DFT results

Formula, Symmetry, Method, Elastic constant C44 [GPa], Poisson's ratio (Voigt–Reuss–Hill average)
CoRhLaAs2, P4/nmm, SevenNet-0 (machine-learned potential), 35.27, 0.382